Simulation summary

[Hg(C₂O₄)(OH)(H₂O)]⁻(aq), distorted seesaw, singlet, ligand bound by 2 carboxyl O; ligand, in any protonation state: oxalate by ωB97M-V/SMD//B3LYP-D4 with no outer waters => lowest Wiberg bond order from Hg to the ligand's carboxyl O 0.05, highest Wiberg bond order from Hg to the ligand's carboxyl O 0.28, Wiberg bond order from Hg to hydroxide 0.48